{"compound": "Ni2Si", "space_group": "Pnma", "system": "Cl migration by the interstitial mechanism, in the fastest direction, along [010]", "method": "r2SCAN+rVV10 + harmonic transition-state theory on rescaled r2SCAN geometries and vibrations", "remark": "not checked against measurements; the small cell strains the interstitial, raising its energy; the small cell strains the saddle, raising its energy; an unconverged hop may be higher; most of the impurity would be trapped at vacancies, so a measured diffusivity would be lower", "log₁₀ D (D in m²/s) at 100 °C": -15.0, "log₁₀ D (D in m²/s) at 400 °C": -11.1, "log₁₀ D (D in m²/s) at 800 °C": -9.4, "apparent activation energy of the diffusion coefficient at 400 °C [eV]": 0.64, "common logarithm of the diffusion frequency factor D₀ in m²/s at 400 °C": -6.4}
{"compound": "pre-reactive complex of the gas-phase protonolysis reaction Nb(N(CH₃)₂)5 + N₂H₄ -> Nb(N(CH₃)₂)4(NH₂NH) + HN(CH₃)₂", "system": "singlet", "method": "ωB97M-V//ωB97X-D3(BJ)", "remark": "not checked against measurements", "enthalpy relative to the separated reactants at 298 K [kJ mol⁻¹]": -44.4}
{"compound": "a shorted capacitor of polar (Pca21) Hf0.5Zr0.5O2 (001) between W(110) electrodes", "system": "8 cation planes thick, ordered alloy, bcc W strained to fit the film, abrupt single-domain model, polarization counted from cubic fluorite, with 1/2 N added for each outermost cation at its top interface, polarized toward the top interface", "method": "r2SCAN+rVV10", "remark": "not checked against measurements", "internal electric field along the film normal (positive along the polarization) [MV/cm]": 2.3}
{"compound": "bare rutile GeO2(110)", "system": "etch step (*O)GeCl4 → the surface without it + GeCl4(g) (GeCl4 leaving; once the site has reacted with 4 HCl), 1.07 nm² cell", "method": "r2SCAN+rVV10", "remark": "sensitive to the slab's thickness", "slab valence band maximum (VBM) including surface states, relative to vacuum, before reaction [eV]": -7.80, "pre-reaction lowest unoccupied energy level of the slab with respect to vacuum [eV]": -6.16, "position of the slab's highest occupied electronic level after the step and loss of any gaseous product (vacuum level set to zero) [eV]": -7.24, "lowest unoccupied orbital energy ε_LUMO of the slab relative to E_vac (post-step, any volatile product removed) [eV]": -4.94}
{"compound": "Zn-doped BAs (F-43m, 6.25% of B sites substituted, 2.3×10²¹ cm⁻³)", "system": "periodic array of neutral dopants, at the undoped r2SCAN lattice, no spin-orbit coupling", "method": "HSE06 on r2SCAN geometries", "remark": "this method missed its lab check", "calculated change in Eg with doping (host-like valence edge to host-like conduction edge) [eV]": -0.320}
{"compound": "amorphous In-Ga-Zn oxide (In:Ga:Zn = 1:1:2)", "system": "O atom (bonded to 1 In, 1 Ga and 1 Zn; 3.01 Å from the defect) at an O vacancy with one H 3.1 Å away (charge -1; as H on metal; the missing O was bonded to 2 Ga and 1 Zn; the metals nearest to the vacant site are In at 1.8 Å, Zn at 2.1 Å, Ga at 2.7 Å, In at 3.0 Å and Ga at 3.1 Å)", "method": "r²SCAN", "remark": "not checked against measurements; a learned potential made the glass; it may ionize in a larger cell; metals trap two of the electrons, and in HSE06 such forms are almost never as stable as charge +1; without the cell's charged background, about 0.2 eV higher per unit of positive charge; with the core hole its sign may differ", "initial-state O 1s core-level binding energy shift relative to the O average in the defect-free film [eV]": -0.48, "initial-state oxygen 1s core-electron binding energy minus that of the same atom without the defect [eV]": -0.18}
{"compound": "P(CH3)3 adsorbed on Al/Cu-terminated η2-CuAl(001) (axes b < c < a)", "method": "optB88-vdW//rev-vdW-DF2", "remark": "the same calculation in rev-vdW-DF2 missed its lab check", "surface binding energy of the adsorbate, Eb (negative if bound) [eV]": -1.42, "formation energy (gas-phase references: CH₄, PH₃, H₂) [eV]": -0.08}
{"compound": "4H-SiC", "space_group": "P63mc", "system": "Cl on C's site next to vanadium (V, which isn't a vacancy) on Si's site, 4H polytype, charge +3, spin 1/2, on the quasi-cubic site of C and the quasi-cubic site of Si, about Cs symmetry, nucleus: C with 4 Si at 1.94 to 2.01 Å and 1 V at 2.22 Å, 2.22 Å from the atom with the most spin", "method": "HSE06", "smallest-magnitude principal value of the ¹³C hyperfine tensor [MHz]": 0.04, "intermediate-magnitude principal value of the ¹³C hyperfine tensor [MHz]": -5.35, "largest-magnitude principal value of the ¹³C hyperfine tensor [MHz]": -9.46, "core-polarization contribution to the ¹³C isotropic hyperfine coupling constant [MHz]": -1.53}
{"compound": "bare iridium (111) substrate", "system": "band of the rock of CH3 bonded to N (mixed with the antisymmetric deformation of CH3 bonded to N; the highest in wavenumber of 3 such; 4 modes per cell) at the reacting site after the step Ti(NMe2)4 → Ti(NMe2)3* + NMe2*, 1.0 nm² cell", "method": "r2SCAN+rVV10", "remark": "such values missed their lab check in r2SCAN+rVV10; the product may have lower forms", "intensity-weighted mean harmonic frequency [cm⁻¹]": 1260}
{"compound": "amorphous InGaZnO_x (In/Ga/Zn molar ratio 1/4/1)", "system": "O atom (bonded to 1 In, 2 Ga and 1 Zn; 2.54 Å from the defect) at interstitial H (charge -1; as H on metal; nearest metals Ga at 1.6 Å, Ga at 1.6 Å, Ga at 2.5 Å, Ga at 3.1 Å and Ga at 3.3 Å)", "method": "HSE06 on r2SCAN geometries", "remark": "such values missed their lab check; a learned potential made the glass; usually not the lowest form at this charge; includes a lasting rearrangement of the glass", "¹⁷O quadrupolar coupling constant C_Q [MHz]": -2.75}
{"compound": "H_i defect in amorphous In-Ga oxide, cation ratio In:Ga = 3:1", "system": "180-atom sample no. 5, Fermi level at the conduction band minimum, against ½H2", "method": "HISS", "remark": "a learned potential made the glass; not checked against measurements", "formation energy of the most favorable site in the +1 charge state [eV]": -1.12, "energy of formation at the most favourable site (charge -1, only the hydride included at -1) [eV]": 0.56}
{"compound": "BiSbTe3", "space_group": "P2/m", "system": "Sc on Sb's site, an ordered alloy, with the pure elements as reservoirs", "method": "rev-vdW-DF2 with HSE06 band edges", "remark": "an unsure finite-size correction; not checked against measurements", "formation energy for EF in the middle of the band gap [eV]": -2.61, "lowest-formation-energy charge state at midgap [e]": 0.00}
{"compound": "InGaZnO₄", "space_group": "P2/m", "system": "substitutional tin impurity at the gallium site complexed with a fluorine interstitial (Sn_Ga–Fᵢ), with its cations ordered, net spin 1 μB at charge +1 and 0 μB at charge 0", "method": "HSE06", "remark": "one vibration describes it poorly; from an extrapolated curve; such barriers missed their lab check, and real ones can be far lower", "non-radiative electron-capture barrier by Marcus theory, starting from charge state +1 [eV]": 0.10, "classical hole trapping barrier from configuration-coordinate potential energy curves, defect charge 0 before capture [eV]": 0.12, "Marcus barrier for valence-band hole capture by the 0 charge state [eV]": 0.15}
{"compound": "monoclinic HfO2", "space_group": "P21/c", "system": "Ca on Hf's site next to W on Hf's site, charge +1, spin 1/2, about C1 symmetry, nucleus: W with 7 O at 1.81 to 2.30 Å, part of the defect, 3.76 Å from the atom with the most spin", "method": "r2SCAN on HSE06 geometries", "remark": "transition-metal guests' couplings missed their lab check; this charge is never the stable one; the isotropic part lacks core polarization; in a test radical the isotropic part was over 25% off the all-electron value", "b(¹⁸³W) (hyperfine tensor with A∥ = a + 2b) [MHz]": -0.07}
{"compound": "wurtzite GaN", "space_group": "P63mc", "system": "As on N's site next to Zn on Ga's site, charge 0, spin 1/2, about Cs symmetry, nucleus: Ga with 3 N at 1.92 to 1.94 Å and 1 As at 2.28 Å, 2.28 Å from the atom with the most spin, mean of 2 alike", "method": "DD-PBE0 on HSE06 geometries", "nuclear quadrupole coupling constant (NQCC) of gallium-69 [MHz]": 11.9, "spin-up minus spin-down electron count in the atom's Voronoi cell [electrons]": 0.014}
{"compound": "CaF₂", "space_group": "Fm-3m", "system": "tantalum interstitial (Taᵢ), in the lowest form on its migration path", "method": "HSE06", "remark": "not checked against measurements", "relaxation volume ΔV_rel of the +2 charge state, Fermi energy at the valence band edge [Å³]": 20.8, "relaxation volume at charge +2, Fermi level at the bottom of the conduction band [Å³]": 45.2}
{"compound": "pristine (110) face of RuAl", "system": "ordered monolayer of the carboxylic acid C9H18O2 (R-COOH → RCOO* + ½ H2, R = octyl)", "method": "r2SCAN+rVV10 on rev-vdW-DF2 geometries", "remark": "not checked against measurements; r2SCAN+rVV10's magnetism here may be an artefact; a small difference, which magnifies errors", "ΔE_rxn per additional molecule for a coverage change from 3.19 to 3.99 nm⁻² (exothermic if negative) [eV]": -2.3, "ΔE_rxn per additional molecule for a coverage change from 3.99 to 5.32 nm⁻² (exothermic if negative) [eV]": -2.3}
{"compound": "a-In-Zn-O (cation ratio In:Zn = 1:5)", "system": "O atom (bonded to 2 In and 2 Zn; 3.15 Å from the defect) at an O vacancy (charge 0; the missing O was bonded to 4 Zn; nearest metals Zn at 1.6 Å, Zn at 1.8 Å, Zn at 1.8 Å, Zn at 2.2 Å and Zn at 2.7 Å)", "method": "r²SCAN", "remark": "such values missed their lab check; a learned potential made the glass; it may ionize in a larger cell", "¹⁷O quadrupolar coupling constant C_Q [MHz]": -2.77, "η (EFG)": 0.34}
{"compound": "bare tungsten (110) substrate", "system": "band of the Mo-O stretch of O bonded to Mo and two W (mixed with the symmetric W-O stretch of O bonded to Mo and two W; one mode per cell) at the reacting site after the step MoO2Cl2 → MoO2Cl* + Cl*, 1.1 nm² cell", "method": "r2SCAN+rVV10", "remark": "such values missed their lab check in r2SCAN+rVV10; the product may have lower forms", "ν̃_harm [cm⁻¹]": 546}
{"compound": "rhombohedral BaTiO3", "space_group": "R3m", "system": "Rh on Ba's site", "method": "DD-RSH-CAM", "remark": "less sure for a partly filled d or f shell", "(0/-) CTL above the VBM [eV]": 3.52, "(0/-) CTL below the CBM [eV]": 1.67}
{"compound": "Zr_Si in tetragonal MoSi₂(110) (Mo/Si termination, site depth 2.3 Å)", "system": "Zr relaxes off the site", "method": "r2SCAN+rVV10 on rescaled rev-vdW-DF2 geometries", "remark": "the same calculation in rev-vdW-DF2 missed its lab check on pure metals; a host atom moved far off its site", "Zr-for-Si substitution energy vs. solid zirconium and silicon [eV]": 1.63, "segregation energy E_seg with respect to the same type of site at a depth of 4.5 Å (negative if this site is favoured) [eV]": -0.36}
{"compound": "gaseous Ir(Me-amd)(CO)", "system": "name: carbonyl(N,N'-dimethylacetamidinato)iridium", "method": "binary-encounter-Bethe (BEB) theory on G0W0 levels//ωB97X-D3(BJ)", "remark": "not checked against measurements", "electron-impact total ionization cross section (TICS) at 8 eV [Å²]": 0.414, "electron-impact total ionization cross section (TICS) at 10 eV [Å²]": 1.85, "electron-impact total ionization cross section (TICS) at 12 eV [Å²]": 3.52, "electron-impact total ionization cross section (TICS) at 15 eV [Å²]": 6.25, "electron-impact total ionization cross section (TICS) at 20 eV [Å²]": 11.9, "electron-impact total ionization cross section (TICS) at 30 eV [Å²]": 19.7}
{"compound": "interstitial O near the interface of Hf₀.₅Zr₀.₅O₂/SiO₂ on Si(001)", "system": "0.6 Å into the Si from interface 1, the upper (001) face of Si against SiO2, bonded to 2 Si at charge 0, bonded to 2 Si at charge -2", "method": "HSE06", "remark": "one site in one model; one charge is only metastable; its rebonding leaves an atom further out short of a bond; the defect moves or rebonds away from this site; not converged with the cell's size; its depth differs with its charge; this method missed its lab check", "trap energy ET − EV for the 0/-1 transition, referenced to the Si valence band [eV]": 1.79, "Ec − E(0/-1), Si [eV]": -0.66, "(0/-1) charge transition level above the VBM of amorphous SiO₂ [eV]": 5.64, "E_CBM(a-SiO₂) − ε(0/-1) [eV]": 1.83, "(0/-1) charge transition level above the VBM of amorphous Hf₀.₅Zr₀.₅O₂ [eV]": 4.89, "E_CBM(a-Hf₀.₅Zr₀.₅O₂) − ε(0/-1) [eV]": 0.42}
{"compound": "alpha-Al₂O₃", "system": "substitutional silicon impurity at the aluminum site complexed with a substitutional zirconium impurity at the aluminum site (Si_Al–Zr_Al), charge -1, spin 1/2, about C1 symmetry, nucleus: Al with 6 O at 1.73 to 2.03 Å, 2.89 Å from the atom with the most spin", "method": "r2SCAN on HSE06 geometries", "remark": "this charge is never the stable one; the isotropic part lacks core polarization", "isotropic component of the aluminum-27 hyperfine interaction [MHz]": 31.7, "b(²⁷Al) = (A∥ − A_iso)/2 [MHz]": 0.83}
{"compound": "c-BN", "system": "substitutional magnesium impurity at the boron site complexed with a boron-site vacancy (Mg_B–V_B), charge -1, spin 1/2, about C1 symmetry, nucleus: B with 4 N at 1.51 to 1.58 Å, 1.51 Å from the atom with the most spin", "method": "HSE06", "remark": "the ground state is unsure", "CQ(¹¹B) [MHz]": -0.49, "quadrupole asymmetry parameter": 0.49, "spin-up minus spin-down electron count in the atom's Voronoi cell [electrons]": -0.007, "atomic s spin population ρs (PAW sphere) [electrons]": -0.004, "p-projected spin magnetization within the atom's PAW sphere [electrons]": -0.012}
{"compound": "a-In-Ga-O (cation ratio In:Ga = 2:1)", "system": "In atom (bonded to 6 O; 2.46 Å from the defect) at an O vacancy holding two H (charge +2; as one H on metal and a hydroxyl; the missing O was bonded to 1 In and 2 Ga; nearest metals Ga at 2.0 Å, Ga at 2.1 Å, In at 2.4 Å, In at 3.0 Å and Ga at 3.7 Å)", "method": "r²SCAN", "remark": "not checked against measurements; a learned potential made the glass; without the cell's charged background, about 0.2 eV higher per unit of positive charge; with the core hole its sign may differ", "initial-state In 1s core-level binding energy shift relative to the In average in the defect-free film [eV]": -0.10, "initial-state indium 1s core-electron binding energy minus that of the same atom without the defect [eV]": 0.41}
{"compound": "free-standing slab model of the anatase (I41/amd) TiO₂ (101) surface containing 6 cation layers", "system": "2×1 cell, bare, doped with 1 Zr for Ti per 39 Å² cell, dopants in the second cation layer", "method": "r2SCAN+rVV10", "remark": "not checked against measurements", "solution energy (taking up monoclinic ZrO2 and giving off rutile TiO2) [eV per Zr]": 0.582, "doping-induced change in the vacuum level difference (dopant-side surface minus opposite surface) [eV]": 0.09}
{"compound": "TiN", "space_group": "Fm-3m", "system": "cleavage along a (100) plane doped with Nb at Ti sites, 2.79 Nb per nm² or 1 per 4 primitive cells of the plane, neutral cell, cut between atomic planes 2.12 Å apart, with Ti and N outermost on both sides", "method": "r²SCAN", "rigid-body separation energy E_sep at a crack opening of 2.2 Å [J/m^2]": 3.307, "unrelaxed cleavage energy at full separation [J/m^2]": 3.645}
{"compound": "interstitial O near the interface of amorphous Al2O3 on bixbyite In2O3(001)", "system": "0.0 Å into the amorphous Al2O3 from interface 2, bonded to 1 Al + 1 In + 1 O at charge +2, bonded to 4 In at charge -2", "method": "r²SCAN", "remark": "one site in one model; a metastable level in HSE06; the glass itself may hold the carrier; the same calculation in HSE06 missed its lab check", "+1/0 transition level above the VBM of bixbyite In₂O₃ [eV]": 0.63}
{"compound": "alpha-quartz SiO₂", "system": "substitutional carbon impurity at the silicon site complexed with a lithium interstitial (C_Si–Liᵢ), charge 0, spin 1/2, about C1 symmetry", "method": "DD-PBE0 on HSE06 geometries", "sum of C atomic spin populations [electrons]": 0.69, "sum of Li atomic spin populations [electrons]": 0.01, "sum of O atomic spin populations [electrons]": 0.28, "sum of Si atomic spin populations [electrons]": 0.02}
{"compound": "baddeleyite (ZrO₂)", "system": "substitutional magnesium impurity at the zirconium site complexed with a substitutional yttrium impurity at the zirconium site (Mg_Zr–Y_Zr), charge -1, atom: Y with 7 O at 2.18 to 2.86 Å, part of the defect", "method": "r²SCAN", "net Bader charge on Y in the ground state [e]": 2.22}
{"compound": "tellurium-doped diamond (Fd-3m, 3.12% of C sites substituted, 5.5×10²¹ cm⁻³)", "system": "periodic array of neutral dopants, at the undoped r2SCAN lattice, second-lowest competing form, site symmetry -43m", "method": "r²SCAN", "remark": "not checked against measurements", "relative energy ΔE with respect to the lowest-energy configuration of site symmetry 3m [eV]": 0.18, "avg. NN bond length at the Te atom [angstrom]": 1.920, "displacement of the Te atom from its ideal lattice site [angstrom]": 0.00, "net magnetic moment per dopant [μ_B]": 0.90}